Calculated properties

DD-RSH-CAM run on elemental silicon-I, substitutional Na impurity (remark: a charge may not be stable) finished: transition level ε(+1/+2) measured from the VBM = 0.13 eV, transition level ε(+1/+2) measured down from the CBM = 0.96 eV
r²SCAN ΔSCF run on amorphous indium zinc oxide with an atomic In:Zn ratio of 1:1, O atom (neighbours Zn at 1.88 Å (which has 4 O), In at 2.01 Å (4 O), In at 2.15 Å (6 O); 2.73 Å from the defect) at an O vacancy holding two H (charge 0; as two H on metals; the missing O was bonded to 3 In and 1 Zn; nearest metals Zn at 1.9 Å, In at 2.1 Å, In at 2.2 Å, In at 2.8 Å and In at 3.0 Å) (remark: not checked against measurements; a learned potential made the glass) finished: XPS chemical shift ΔE_b of the O 1s level relative to its mean in the defect-free film = -0.01 eV
PBE0-D3(BJ)//ωB97X-D3(BJ) run on gas-phase dissociative ionization e⁻ + SiCl2(SMe) → SiCl2 + SMe⁺ (rearranged) + 2 e⁻ (remark: not checked against measurements) finished: reaction threshold energy from thermochemistry at 0 K = 10.08 eV
r²SCAN run on hafnium zirconate (space group Pc, #7), O self-interstitial, polar orthorhombic polymorph, Hf/Zr ordered in alternate (001) layers, net charge -2, local symmetry C1 finished: average distance between the defect O atom and 2 neighboring Zr atoms = 2.092 Å, net integrated spin magnetization = 0 Bohr magnetons